Within r2SCAN, a Nb2W6Mn(10-13) slab (P-3m1) is found to have a surface formation energy of 3.01 J m-2.

The (118) surface of Sr2Mn2OSe2F2 (I4/mmm) was studied in r2SCAN, where its surface formation energy equals 0.68 J m-2.

a Cr2Se2S(102) slab (Pna21) was studied in r²SCAN+rVV10 (remark: may be polar), where its surface formation energy equals 1.04 J m-2.

a Cu3Pt2AlIr6S16(112) slab (I-42m) was studied in r2SCAN (remark: may be polar), where its surface formation energy equals 1.00 J m-2.

a NiTh3N2(101) slab (Cmcm) (no spin) was studied in r2SCAN, where its surface formation energy equals 1.17 J m-2.

The (10-12) surface of ScMnAl2Si2 (P63/mmc) was studied in r2SCAN, where its surface formation energy equals 1.61 J m-2.

Within r2SCAN, a NdMn2Si2(105) slab (I4/mmm) is found to have a surface formation energy of 1.47 J m-2.

The (114) surface of ZnSnSb2 (I-42d) was studied in r²SCAN+rVV10 (remark: may be polar), where its surface formation energy equals 0.73 J m-2.

Within r2SCAN, a Mn2RhPt(101) slab (I4/mmm) is found to have a surface formation energy of 2.27 J m-2.

The (20-23) surface of Sc2MnCo3 (P63/mmc) was studied in r²SCAN+rVV10, where its surface formation energy equals 2.29 J m-2.

The (320) surface of HgBeTe2 (Pna21) was studied in r²SCAN+rVV10, where its surface formation energy equals 0.34 J m-2.

The (110) surface of Ba4MgAgSi2 (I4/mcm) was studied in r2SCAN, where its surface formation energy equals 0.43 J m-2.